First-principles data

formula  space group  method  result
La3SnSe3  R3c  r2SCAN+rVV10  mean atomic volume 27.8 A^3/atom
Rb2CrBr4  P4/mmm  r2SCAN+U  mean atomic volume 38.6 A^3/atom
Cu<sub>2</sub>BaTe<sub>2</sub>  I4/mmm, tetragonal  r2SCAN+rVV10  mean atomic volume 25.4 A^3/atom
CuNi(CN)4  Cmmm  r2SCAN  mean atomic volume 17.1 A^3/atom
PbNaBrF<sub>2</sub>  I4mm, tetragonal  HSE06  calculated bandgap 4.34 eV
WRb<sub>2</sub>S<sub>4</sub>  Ama2, orthorhombic  HSE06  calculated smallest direct band-gap energy E<sub>g</sub>,dir 2.95 eV
LiSi<sub>2</sub>B  C222<sub>1</sub>, orthorhombic  PBE  enthalpy of formation -0.08 eV atom⁻¹
FeNbO4  Pnc2  r2SCAN  mass per unit volume 5.41 g/cm³; energy above the lowest-energy combination of other phases 10 meV/atom; cohesion energy 6.12 eV atom⁻¹